Calculated properties

According to RPBE//r2SCAN+rVV10, the reaction F* + BF2* → BF3 (ligand's removal by a reducing agent's fragment; following BF3 → BF2* + F*; the grafted B is bonded to two Cu of the surface) on unpassivated Cu(111) surface (lateral cell area of 0.88 nm²) (remark: not checked against measurements) has a barrier height of 0.22 eV and a reverse activation energy from the adsorbed products of 1.90 eV.
At the HSE06 level, scandium on the gallium site neighboring iron on the gallium site in wurtzite gallium(III) nitride (P63mc) (charge +1, spin 2, about C1 symmetry, nucleus: Sc with 4 N at 2.04 to 2.13 Å, part of the defect, 3.2 Å from the atom with the most spin) (remark: transition-metal guests' couplings missed their lab check) shows a ⁴⁵Sc hyperfine tensor eigenvalue closest to zero of 0.80 MHz, a middle-magnitude principal ⁴⁵Sc HFCC of 2.15 MHz, an eigenvalue of the hyperfine matrix A(⁴⁵Sc) with the largest absolute value of 3.64 MHz and a ⁴⁵Sc contact hyperfine coupling due to core spin polarization of -0.01 MHz.
At the ωB97M-V//ωB97X-D3(BJ) level, gaseous LaH(OiPr)2 (name: hydridodiisopropoxolanthanum) (remark: not checked against measurements) shows a vertical ionisation energy (VIE) of 8.24 eV, an adiabatic ionization energy (rearranged cation) of 6.76 eV, an electron affinity (vertical) of 0.38 eV, an electron affinity E(optimized neutral) − E(optimized anion) of 0.45 eV and a first VDE of the corresponding monoanion of 0.56 eV.
According to r2SCAN+rVV10, Al0.67Sc0.33N in the NaCl (B1) structure containing 2.08% zinc and 2.08% titanium on the metal sites (fully relaxed, single Al30Sc16TiZnN48 SQS) has an average QTAIM atomic charge of Al of 2.52 e, an average QTAIM atomic charge of Sc of 1.89 e, an average QTAIM atomic charge of Zn of 1.16 e, an average QTAIM atomic charge of Ti of 2.12 e and an average QTAIM atomic charge of N of -2.28 e.
According to r2SCAN+rVV10, a surface Mo atom (bonded to 10 Mo, and to Si of the adsorbate; level with the adsorbate-free surface's top heavy atom) beside reacted SiMeCl3 (split into CH3Si (on Mo) and 3 × Cl (on Mo)) on bare Mo(110) (coverage 0.89 per nm²) (remark: other products may be lower) has a shortest Mo-Mo bond distance of 2.64 Å, a maximum bond distance r_max(Mo–Mo) of 3.27 Å and a substrate–adsorbate bond distance d(Mo–Si) of 2.42 Å.
According to HSE06, a substitutional gallium dopant in diamond (carbon) (charge +1, spin 1, about C3v symmetry, nucleus: Ga with 4 C at 1.76 to 1.82 Å, part of the defect, 1.82 Å from the atom with the most spin) (remark: probably depends on the cell's size; the isotropic part lacks core polarization) has an isotropic hyperfine parameter a(⁶⁹Ga) of -151 MHz and a Ga-69 dipolar hyperfine constant A_dip (A∥ = A_iso + 2A_dip) of -35.8 MHz.
At the r2SCAN on HSE06 geometries level, Lu on Hf's site next to S on O's site in monoclinic HfO2 (P21/c) (charge 0, spin 1/2, on the O site with 3 Hf at a mean 2.08 Å, about C1 symmetry, nucleus: Hf with 6 O at 2.07 to 2.19 Å and 1 S at 2.46 Å, 2.46 Å from the atom with the most spin) (remark: this charge is never the stable one) shows an atomic spin population (Voronoi partitioning) of -0.002 electrons.
At the HSE06 level, gold on the magnesium site in MgSe2Zn (P-4m2) (alloy with ordered site occupancies) (remark: a lower state may be missing) shows a FWHM at room temperature of the luminescence from electron capture by a centre of charge 0 of 0.29 eV.
At the r2SCAN+rVV10//rev-vdW-DF2 level, the reaction Al(N(CH3)2)* + H* → Al* + HN(CH3)2* on Al/Cu-terminated η2-CuAl(001) (axes b < c < a) (remark: this method puts whole depositions too far uphill) shows a surface reaction energy ΔE, each adsorbate in its own cell of 0.29 eV.
According to r2SCAN on r2SCAN+rVV10 geometries, intact adsorbed Zr(NMe2)4 on 4H-SiC(0001) with each outermost Si capped by one OH (surface coverage 1.02 nm⁻²) (remark: an idealized termination; at best metastable, as a reacted form is lower) has an adsorbate-induced VL shift vs. the surface before adsorption of -0.46 eV.
At the r2SCAN+rVV10 level, a rearranged form of bare β-Si3N4(0001), after replacing 2.0 N per nm² by 3 Br each (1.50 nm² cell) (remark: a rebuilt layer, which a real surface needn't reach) shows a HOMO level of the slab's upper half relative to vacuum of -6.95 eV and a vacuum-referenced CBM projected on the upper half of the slab of -2.17 eV.
According to binary-encounter-Bethe (BEB) theory on G0W0 levels//ωB97X-D3(BJ), gaseous Ru(CO)2 (name: dicarbonylruthenium) (remark: not checked against measurements) has an electron-impact total ionization cross section (TICS) at 8 eV of 0.142 Å², an electron-impact total ionization cross section (TICS) at 10 eV of 0.879 Å², an electron-impact total ionization cross section (TICS) at 12 eV of 1.89 Å², an electron-impact total ionization cross section (TICS) at 15 eV of 3.20 Å², an electron-impact total ionization cross section (TICS) at 20 eV of 5.85 Å² and an electron-impact total ionization cross section (TICS) at 30 eV of 9.55 Å².
According to r2SCAN ΔSCF on r2SCAN+rVV10 geometries, a surface O atom (bonded to H and Ti, and to Ti of the adsorbate; donating an H bond to O; 0.1 Å above the adsorbate-free surface's top heavy atom) beside the adsorbed product of the step O-TiI3* + H2O → O-TiI2(OH)* + HI (earlier: TiI4 binds at O-H and loses I as HI) on hydroxylated anatase TiO2(001) at a terminal OH coverage of 4.7 nm⁻² (surface coverage 0.78 nm⁻²) (remark: its lab check passed, but had no case like this; the real surface's full reconstruction is left out; the product may have lower forms) has an E_B(O 1s) (adsorbate-free surface E_vac = 0, calibrated to one experimental line) of 536.46 eV, an E_B(O 1s) − E_B(substrate O 1s) of 0.81 eV, an O 1s initial-state shift vs. the substrate line of 0.00 eV and an O 1s XPS shift due to final-state effects, measured from the substrate's own peak of 0.81 eV.
According to a mean-field microkinetic model on rev-vdW-DF2 (worse than guessing on published processes), thermal ALD of Ru on Ru(10-15) from Ru(dmpd)2, then HCOOH (doses: 10 Pa for 2 s then 100 Pa for 10 s, with 5 s purges, dmpd: 2,4-dimethylpentadienyl) (remark: this model missed its lab check; every site acts as a step edge in the model; the precursor already loosens a ligand as it lands; the model has no sink for the precursor's carbon, so any that stays limits growth; no growth of Ru, with solid C favoured; that may be false, as this functional puts deposition too far uphill) has a net growth per cycle (GPC) of Ru at 100 °C of 0.00 atoms/nm².
According to r2SCAN ΔSCF on r2SCAN+rVV10 geometries, an F atom (in C5HF6O2; bonded to C; one of 6 alike) of reacted hexafluoroacetylacetone (enol) (split into C5HF6O2 (on Cu) and H (on O)) on bare Cu2O(111) (coverage 0.81 per nm²) (remark: not checked against measurements; another termination may be more stable; the surface is metastable, as it has a lower form; includes a rearrangement of the slab; other products may be lower) has an initial-state part of the F 1s shift (relative to F bonded to C in gaseous Hhfac, a mean over 6 such atoms) of 0.00 eV.
At the PBEsol at r2SCAN's lattice level, Si on Ga's site next to Zn on Ga's site in zinc-blende GaAs (F-43m) (charge 0, Cs symmetry, local vibrational mode: the 3rd highest of 3) shows a harmonic wavenumber for a supercell of 64 lattice sites with single-k-point sampling of 365 cm^-1.
At the r2SCAN on r2SCAN+rVV10 geometries level, the reaction Si-O + NH3 → Si-NH2 + H-O of one molecule with one Si-O bond in densified vitreous SiO2 (one scissile bond of 1.65 Å selected for a low-lying transition state, with 4 O around the target Si and 2 Si around the leaving O, whose other bond is at 123° to it) (remark: barely checked against measurements; the glass is a bond-switching model; probably about 0.2 eV too low, to judge by coupled cluster on molecules) shows an E(TS) − E(free molecule) − E(empty glass) of 0.51 eV and an E_a (from the molecule's lowest state next to the bond) of 0.87 eV.
At the ωB97X-D3(BJ) level, the transition state of the gas-phase oxygen transfer Mo(CH2CHCHCH2)2 + N2O → MoO(CH2CHCHCH2)2 + N2 (triplet path) shows a r(N–O) for the bond being broken of 1.54 Å, a Mayer bond order (MBO) of the N–O bond being broken of 0.60, a length of the developing molybdenum–oxygen bond of 2.08 Å and a Mo–O Mayer bond order (forming bond) of 0.70.
At the HSE06 on r2SCAN geometries level, a Zn atom (with a share of the trapped electrons; neighbours O at 1.89, 1.89 and 1.93 Å; nearest metal Zn at 2.85 Å; 2.54 Å from the defect) at an O vacancy (charge 0; the missing O was bonded to 1 In and 3 Zn; nearest metals Zn at 1.5 Å, In at 1.9 Å, Zn at 2.3 Å, Zn at 2.5 Å and Zn at 3.7 Å) in amorphous InGaZnO_x (In/Ga/Zn molar ratio 2/1/2) (remark: such values missed their lab check; a learned potential made the glass) shows a ⁶⁷Zn quadrupolar coupling constant C_Q of 49.7 MHz and an asymmetry parameter of the nuclear quadrupole interaction of 0.38.
According to r2SCAN+rVV10, the reaction W-O + HF → W-F + H-O of one molecule with one W-O bond in WO3 with an amorphous structure (attack at the W of one WO6 unit, 1.94 Å bond taken as typical, leaving O shared by 2 W with a bridging angle of 121°) (remark: a learned potential made the glass; its cells are open ones, with large voids) has a ZPVE contribution to the reactant-complex energy (w.r.t. the infinitely separated molecule and glass) of 0.07 eV.
According to rev-vdW-DF2, *N2H4 → *NH2NH + *H on NH*-precovered Ir(211), 9.1 NH* nm⁻² (lateral cell area: 1.09 nm²) (remark: not checked against measurements; the layer rearranges into a higher form than its reference, and a lower one may exist) has a surface reaction energy ΔE, each adsorbate in its own cell of 0.39 eV.
At the RPBE ΔSCF on r2SCAN+rVV10 geometries level, a C atom (in C2H5S; bonded to 2 H, C and S) of reacted EtSH (split into C2H5S (on W) and H (on W)) on W(110), with half a layer of O in threefold hollows (2×1) (coverage 0.88 per nm²) (remark: its lab check passed, but had no case like this; other products may be lower) shows an E_B(C 1s) (E_F = 0, calibrated to one experimental line) of 284.71 eV.
According to r2SCAN, a Ga atom (neighbours O at 1.81, 1.84 and 1.85 Å; H at 1.61 Å; nearest metal Zn at 2.95 Å; 1.61 Å from the defect) at an O vacancy holding one H (charge +1; as H on metal; the missing O was bonded to 1 Ga and 3 Zn; nearest metals Zn at 1.9 Å, Ga at 2.0 Å, Zn at 2.0 Å, Zn at 2.4 Å and Zn at 3.1 Å) in amorphous Ga-Zn-O with Ga:Zn = 1:5 (remark: such values missed their lab check; a learned potential made the glass; the sign means little, as η is near 1) has a nuclear quadrupole coupling constant C_Q of ⁷¹Ga of -7.8 MHz and an asymmetry parameter of the nuclear quadrupole interaction of 0.97.
At the r2SCAN with half a core hole level, the O atom (of those within 4 Å) whose 1s level changes most at an O vacancy (charge 0) in amorphous In-Zn-O with In:Zn = 5:1 (remark: such values missed their lab check; a learned potential made the glass; most sites may ionize in a larger cell; some sites aren't minima in HSE06; some sites include a lasting rearrangement of the glass) shows a photon energy at which the O K-edge cross-section first reaches 0.25 Mb, averaged over the 8 sites bonded to 3 In and 1 Zn (1 eV broadening, calibrated to the measured ZnO peak) of 531.19 eV, a site-averaged O K-edge XANES onset energy (4 sites with 4 In nearest neighbors, 0.25 Mb cross-section criterion, 1 eV broadening, energy scale aligned with the measured ZnO peak) of 531.00 eV, an O K-edge XAS centroid (528–548 eV, 1 eV broadening, calibrated to the measured ZnO peak, averaged over 21 sites) of 538.30 eV, a spectral centre of mass of the O K-edge absorption (528 to 548 eV, 1 eV smearing, calibrated using the measured peak of ZnO, minimum among 21 sites) of 537.58 eV, a max E_centroid across 21 sites for O K-edge XAS (528–548 eV, 1 eV broadening, calibrated on the measured ZnO peak) of 538.76 eV and a site-to-site variation (1σ) in the O K-edge XAS centroid energy across 21 sites of 0.30 eV.
At the r2SCAN level, an O atom (bonded to 1 In and 2 Ga; 3.83 Å from the defect) at an O vacancy (charge 0; the missing O was bonded to 1 In and 2 Ga; nearest metals Ga at 1.6 Å, In at 1.7 Å, Ga at 1.9 Å, Ga at 3.0 Å and Ga at 3.4 Å) in amorphous In-Ga-O with In:Ga = 1:2 (remark: not checked against measurements; a learned potential made the glass; with the core hole its sign may differ) shows an initial-state chemical shift of the O 1s binding energy from its mean in the defect-free film of -0.69 eV and an O 1s binding energy shift in the initial-state approximation, relative to the same atom without the defect of -0.13 eV.
According to HSE06-D3(BJ) on r2SCAN+rVV10 geometries, a bilayer of GaSe-type GaInS2 (S-Ga-In-S from the bottom) on SnSe2 in AbC BaaB stacking (site order bottom to top, uppercase = anion, coherently strained layers) (remark: not checked against measurements; sensitive to the layer spacing, which this method didn't relax) has an energy relative to AbC AccA stacking of -0.06 meV per unit cell.
According to HSE06 on r2SCAN geometries, a Ga atom (bonded to 5 O; 3.00 Å from the defect) at an O vacancy holding two H (charge 0; as two H on metals; the missing O was bonded to 1 In and 2 Ga; nearest metals Ga at 2.0 Å, In at 2.0 Å, Ga at 2.4 Å, Ga at 3.0 Å and Ga at 3.2 Å) in amorphous In-Ga-O with In:Ga = 1:5 (remark: such values missed their lab check; a learned potential made the glass) has a nuclear quadrupole coupling constant C_Q of ⁷¹Ga of 43.5 MHz.
At the PBEsol on rescaled r2SCAN geometries level, F trapped at a vacancy of Al in Ni2Al3 (P-3m1) (the lowest of the inequivalent Al sites) (remark: not checked against measurements; includes the vacancy's move to another kind of site) shows a log₁₀ c_v for 50% F trapping at 100 °C (c_v in vacancies per host atom) of -12.1, a log₁₀ c_v for 50% F trapping at 400 °C (c_v in vacancies per host atom) of -7.1 and a log₁₀ c_v for 50% F trapping at 800 °C (c_v in vacancies per host atom) of -4.7.
At the PBE0-D3(BJ) level, the gas-phase reaction Cu(iPr-amd) → Cu(CH3) + CH3CH(CH3)NC(CH3)NCHCH3 (iPr-amd: N,N'-diisopropylacetamidinate) (remark: the same calculation in ωB97M-V missed its lab check on main-group barriers; the saddle lies below the separated products) shows a ΔS‡ at 298 K and 1 bar for one step of -14 J/(mol K).
According to r2SCAN + transition-state theory with r2SCAN vibrations, an adsorbed Si atom on C11b MoSi2(112) with Si termination (surface reconstructed within the as-cleaved cell, lowest-energy structure found) (remark: this method missed its lab check on pure metals' adatoms; may depend on the cell's size; this form of the face wouldn't be stable in equilibrium) has a log10 of the defect diffusivity perpendicular to [11-1] in cm²/s at 300 °C of -8.4.
According to RPBE, Re diffusion along the coincidence interface of Mo(110) with β-Si3N4(0001) (matched at 15:2 surface cells, rotated by 19.5°, Si3N4 strained by 3.6% and 1.5%) (remark: the same calculation in r2SCAN missed its lab check; an idealized interface) has a sum of migration energy along [-111] and any defect formation energy of 3.68 eV, a sum of migration energy along [1-12] and any defect formation energy of 3.68 eV, an activation energy in the easiest direction minus the bulk value of -0.37 eV and an activation energy in the easiest direction minus the bulk value, plus the segregation energy of -0.80 eV.
According to RPBE on r2SCAN geometries, dissolved Ni in titanium disilicide (Cmcm) (chemical potentials bounded by the elemental phases or spontaneous vacancy formation, competing compounds not considered) (remark: not checked against measurements) has a Ti-rich equilibrium activation enthalpy of interstitial diffusion, with its most stable site as the zero of energy of 4.35 eV and a Si-rich equilibrium activation enthalpy of interstitial diffusion, with its most stable site as the zero of energy of 3.66 eV.